First-principles data

crystal & space group & system & theory & energy of substitution [eV] \\
\hline
Sc₄Ru₃In & P4/mmm, No. 123 & Mg replacing Sc, 1 in 16 & HSE06 & 1.31 \\